First-principles data

r2SCAN+rVV10 gives the reaction GeH4(g) + Cl* → GeH3* + HCl(g) (exchange with a surface group; the two bonds swap partners) at a surface Ge atom on Cl/Ge(110) (1.36 nm² cell) (remark: includes the strain of a crowded layer) a Ge-Ge distance at the transition state (a bond that the reaction forms) of 2.87 Å, a H-Cl distance at the transition state (a bond that the reaction forms) of 1.66 Å, a Ge-H distance at the transition state (a bond that the reaction breaks) of 1.87 Å, a Ge-Cl distance at the transition state (a bond that the reaction breaks) of 3.14 Å and a lower bound on the transition state's imaginary frequency of 640 cm-1.